Simulation summary

Formula  Space group  Case  Theory  Remark  Result
aluminum nitride (AlN)  -  Mn_{Al} defect, charge +2, spin 1, about C3v symmetry, nucleus: Al with 4 N at 1.86 to 2.00 Å, 3.1 Å from the atom with the most spin, mean of 3 alike  HSE06  -  aluminum-27 nuclear quadrupole coupling eQV_zz/h 11.2 MHz; EFG asymmetry parameter η 0.07; atomic spin population (Voronoi partitioning) 0.006 electrons; local s-channel spin population (PAW-sphere projection) 0.002 electrons; p-orbital spin population in the atom's PAW sphere 0.003 electrons
sapphire (alumina)  -  (H_{i}–Zr_{Al}) defect complex, charge -2, spin 1, about C3 symmetry, nucleus: Al with 6 O at 1.84 to 1.98 Å, 4.77 Å from the atom with the most spin, mean of 3 alike  r2SCAN on HSE06 geometries  the sign means little, as η is near 1  aluminum-27 nuclear quadrupole coupling eQV_zz/h 2.21 MHz
Si2N2O  Cmc21  Al on Si's site next to Al on Si's site, charge 0, spin 1, about C1 symmetry, nucleus: Al with 1 O at 1.68 Å and 3 N at 1.79 to 1.89 Å, part of the defect, 1.86 Å from the atom with the most spin  r2SCAN on HSE06 geometries  -  aluminum-27 nuclear quadrupole coupling eQV_zz/h -8.54 MHz; atomic spin population (Voronoi partitioning) -0.007 electrons